First-principles data

Crystal & Space group & Method & Reflectance at 450 nm [%] & Reflectance at 550 nm [%] & Reflectance at 633 nm [%] & Reflectance at 650 nm [%] \\
\hline
Zr$_3$Ag$_2$Al$_7$ & R$\bar{3}$m & r2SCAN meta-GGA & 54 & 55 & 52 & 53 \\
La5RhGa2 & Pbam & r2SCAN meta-GGA & 53 & 57 & 57 & 57 \\